First-principles data

DFT-HSE06 run on AgInOS (P2_1/c) (remark: doubtful: it includes the strain energy of another functional's geometry) finished: formation energy from the elements = -0.81 eV atom⁻¹
rev-vdW-DF2 run on VSeS (Pm) finished: cell volume per atom = 18.1 Å^3/atom
PET-OMat-S (machine-learned potential) run on K2PdSe2 (Cmc2_1) finished: formation energy from the elements = -0.90 eV atom⁻¹
HSE06+D3(BJ) run on ScAs3Se4Te2 (Cm) finished: computed E_g (direct) = 0.955 eV
DFT-r2SCAN run on Cd7S3SeTe3 (R3m) finished: crystallographic density D_x = 6.649 g/cm3, average nearest-neighbor distance ⟨d_NN⟩ = 2.857 Å, unit-cell parameter a = 4.066 Å, lattice constant c = 70.40 Å, ⟨d⟩ from the Cd site to its 6 NNs = 2.888 Å
DFT-r2SCAN run on CaGeS2 (Fd-3m) finished: cell volume per atom = 21.8 Å^3/atom
DFT (LDA) run on Sr2ScAuO6 (Fm-3m) (remark: doubtful) finished: orientationally averaged effective hole mass (harmonic average) = 2.282 m₀
DFT-PBEsol run on In3S4 (Cmmm), -1% strain applied along the [010] axis (remark: doubtful) finished: ΔE vs. the undeformed cell = 0.702 meV per atom
PET-OMat-S (machine-learned potential) run on ZrIrAs (P4_2/mmc) finished: cell volume per atom = 19.8 Å^3/atom
DFT-r2SCAN run on PbHg3Te4 (Amm2) finished: formation energy from the elements = -0.17 eV atom⁻¹
mBEEF run on Sc2AsSb (R-3m), -0.75% equibiaxial strain in (10-10) finished: cell volume per atom = 22.6 Å^3/atom
PBEsol+DMFT run on Hf6NiGa2 (P-62m), -1.5% strain applied along the [0001] axis finished: largest long-lived d-shell local moment in the paramagnetic state = 0.000 μ_B, largest unscreened (instantaneous) d-shell local moment = 1.066 μ_B, quasiparticle mass enhancement = 1.012